Calculated properties

When nitrogen at the oxygen position neighboring carbon at the oxygen position in beta-gallium oxide (charge +3, at a 3-fold site of O, C1 symmetry, local vibrational mode: the highest of 2, shared by the defect's C and N) is calculated with r2SCAN (remark: its lab check passed, but had no case like this; the structure may be metastable in r2SCAN), the harmonic ¹⁴N → ¹⁵N isotope shift for the defect N atom is -21.4 1/cm and the harmonic isotope shift ν(¹³C) − ν(¹²C) for substitution of the defect C atom is -32.6 1/cm. We ran transition-state theory on r2SCAN+rVV10 on RuO4 adsorbed on a full inhibitor layer of 1,3-dimethylimidazol-2-ylidene (bound by IMe + H* → C5H9N2*; 0.7 per nm²) on amorphous SiO<sub>2</sub> with 4.1 OH/nm² (surface cell area 1.45 nm², p = 10 Pa) (remark: not checked against measurements; one patch of a glass that a learned potential made; the slab has a lower form; with estimated vibrations) and found that its base-10 logarithm of the equilibrium fractional coverage of the intact adsorbate at 250 °C, without reactions is -5.6. We ran r2SCAN on the ISF on (111) in a chemically disordered fcc Cu<sub>0.917</sub>Au<sub>0.083</sub> alloy (segregation-free) (remark: rough) and found that its fault-normal expansion is 0.02 angstrom. We ran ωB97M-V//r2SCAN+rVV10 on the reaction O-H* + ZnCl2 → O-ZnCl* + HCl (first ligand exchange) on hydroxylated bixbyite In2O3(111), with 3.4 bridging OH per nm² (1.78 nm² cell) (remark: not checked against measurements) and found that its binding energy before reaction (negative if bound) is -2.42 eV, its reaction energy after desorption of the gaseous product, relative to the separated reactants is 0.00 eV, its reaction energy ΔE, separated reactants → adsorbed products (before desorption) is -0.22 eV and its desorption energy of the gaseous product is 0.21 eV. We ran rev-vdW-DF2 on PH_ads → H_ads + P_ads on RhAl(110), Al/Rh-terminated (remark: this method missed its lab check) and found that its activation barrier relative to the adsorbed reactant is 0.25 eV. We ran HSE06 on a near-interface O vacancy in SiO<sub>2</sub>/4H-SiC(1-100) (5.5 Å from interface 2 in a-SiO<sub>2</sub>, coordinated by 2 Si) (remark: one site in one model; shallow levels aren't counted) and found that its trap charge state in equilibrium with E<sub>F</sub> at E<sub>v</sub> of 4H-SiC is 2 e and its stable charge state at the CBM of 4H-SiC is 0.00 e. When one Pb interstitial in porous carbon-doped oxide (SiCOH) with a methyl-to-Si ratio of 2/3 (+1 charge state, average over supercells) is calculated with DD-PBE0 on r2SCAN geometries (remark: not checked against measurements; the glass is a bond-switching model; a saddle is unconfirmed), the activation barrier for moving 10 Å from the ground-state site is 0.80 eV. When an N atom (bonded to 2 C and Zr; N-C 1.43 Å, N-Zr 2.08 Å) of intact adsorbed Zr(NMe2)4 on pristine RuAl(110) (adsorbate coverage of 1.00 per nm²) is calculated with RPBE ΔSCF on r2SCAN+rVV10 geometries (remark: not checked against measurements), the N 1s core-electron binding energy shift ΔCEBE relative to N with 2 C and Zr as bonded neighbours in Zr(NMe2)4 vapour, after adding the work function of the surface without the adsorbate is -0.17 eV. When Ru_Pt defect in a free-standing 1T-PtS<sub>2</sub> monolayer is calculated with HSE06 (remark: a hybrid suits the metal reservoir poorly; not checked against measurements), the formation energy when neutral (from hcp Ru and fcc Pt) is 0.94 eV. We ran r2SCAN-D4//ωB97X-D3(BJ) on the unimolecular gas-phase decomposition of MgI(OH) to MgI + OH (remark: not checked against measurements) and found that its bond dissociation energy at 0 K is 4.42 eV. When a free-standing (101) film of 5 cation layers cut from tetragonal (P42/nmc) ZrO2 (indexed on a 3.6 × 3.6 × 5.2 Å cell, with 5 H2O taken up on each face per 45 Å² cell) is calculated with r2SCAN+rVV10 (remark: not checked against measurements), the energy measured from the monoclinic (P21/c) bulk and a reservoir of free H<sub>2</sub>O at 0 K is -98.4 meV per cation and the bulk energy of the parent phase with respect to monoclinic P21/c bulk is 60.9 meV per cation. We ran HSE06 on wurtzite GaN with Sc on 50% of the cation sites, with the dopants filling whole columns along c (stress-free, Ga24Sc24N48 cell) and found that its cell parameter a is 3.376 angstrom and its unit-cell dimension along the c axis is 5.157 angstrom. When ZrO<sub>2</sub>:Y,Ge (antipolar Pbca, Y = 6.25% of cations, Ge = 3.12% of cations, compensating V_O = 1.56% of O sites) (fully relaxed, single Zr<sub>29</sub>Y<sub>2</sub>GeO<sub>63</sub> SQS) is calculated with r2SCAN+rVV10, the V per cation is 33.79 Å^3. We ran B2GP-PLYP-D3(BJ)//ωB97X-D3(BJ) on the gas-phase dissociative ionization e⁻ + GeHMeCl → GeHCl + CH3⁺ + 2 e⁻ (remark: not checked against measurements) and found that its minimum energy thermochemically required for the reaction at 0 K is 11.53 eV. When a 5-layer stack of BN in Ab Ba Ac Ca Ac stacking (site order: bottom to top, uppercase = anion) is calculated with LDA (remark: not checked against measurements; the LDA lacks long-range dispersion), the E<sub>b</sub> per interface is 10.09 meV/Å^2. When gaseous Nb(NtBu)H2 (name: (tert-butylimido)dihydridoniobium) is calculated with ωB97M-V//ωB97X-D3(BJ), the Nb 4d contribution to the orbital from which the electron is removed in vertical ionisation is 79 %, the Nb 5s contribution to the orbital from which the electron is removed in vertical ionisation is 16 %, the proportion of the orbital vacated on vertical ionisation lying outside the occupied shells of the free atoms is 4 % and the RMS radius of the vertically ionized orbital is 1.4 angstrom.